Calculated properties

| Crystal | Case | Functional | Remark | Result |
|---|---|---|---|---|
| InP (F-43m) with Hg on 6.25% of the In sites (1.2×10²¹ cm⁻³) | periodic array of neutral dopants, at the undoped r2SCAN+rVV10 lattice, no spin-orbit coupling | LAK on r²SCAN geometries | not checked against measurements | rms hole–impurity matrix element times supercell volume at momentum transfer 0.76 Å⁻¹, 0.25 eV from the band edge 110 eV Å³ |
| crystalline SiGe (F-43m) containing 6.25 Zn_Ge impurities per hundred Ge sites (1.5×10²¹ cm⁻³) | ordered-alloy model without spin-orbit coupling, periodic arrangement of neutral dopant atoms, undoped bulk r2SCAN cell dimensions | HSE06 on r²SCAN geometries | not checked against measurements | rms hole–impurity matrix element times supercell volume at momentum transfer 0.80 Å⁻¹, 0.36 eV from the band edge 180 eV Å³ |
| cubic BN (F-43m) doped with Be on 1.56% of the B sites (1.3×10²¹ cm⁻³) | periodic charge-neutral doping, pristine r2SCAN lattice constants, SOC not included | TASK on r²SCAN geometries | not checked against measurements | rms hole–impurity matrix element times supercell volume at momentum transfer 0.75 Å⁻¹, 0.30 eV from the band edge 13 eV Å³ |
| AlP (F-43m) with Mg on 6.25% of the Al sites (1.5×10²¹ cm⁻³) | periodic array of neutral dopants, at the undoped r2SCAN lattice, no spin-orbit coupling | DFT (r2SCAN) | not checked against measurements | rms hole–impurity matrix element times supercell volume at momentum transfer 0.81 Å⁻¹, 0.16 eV from the band edge 68 eV Å³ |
| Mg-doped InSb (F-43m, 9.0×10²⁰ cm⁻³, 6.25% of In sites substituted) | periodically repeated neutral impurity, at the pure host's r2SCAN+rVV10 lattice constants, SOC not included | HSE06 on r²SCAN geometries | not checked against measurements | rms hole–impurity matrix element times supercell volume at momentum transfer 0.68 Å⁻¹, 0.27 eV from the band edge 29 eV Å³ |
| AlSb (F-43m) with Si on 3.12% of the Sb sites (5.4×10²⁰ cm⁻³) | periodic array of neutral dopants, at the undoped r2SCAN+rVV10 lattice, no spin-orbit coupling | TASK on r²SCAN geometries | not checked against measurements | rms hole–impurity matrix element times supercell volume at momentum transfer 0.51 Å⁻¹, 0.21 eV from the band edge 34 eV Å³ |
| GaSb (F-43m) with Si on 6.25% of the Sb sites (1.1×10²¹ cm⁻³) | periodic array of neutral dopants, at the undoped r2SCAN+rVV10 lattice, no spin-orbit coupling | DFT (r2SCAN) | not checked against measurements | rms hole–impurity matrix element times supercell volume at momentum transfer 0.73 Å⁻¹, 0.32 eV from the band edge 16 eV Å³ |
| ZnTe (F-43m) with Cu on 3.12% of the Zn sites (5.6×10²⁰ cm⁻³) | periodic array of neutral dopants, at the undoped r2SCAN+rVV10 lattice, no spin-orbit coupling | LAK on r²SCAN geometries | not checked against measurements | rms hole–impurity matrix element times supercell volume at momentum transfer 0.52 Å⁻¹, 0.21 eV from the band edge 120 eV Å³ |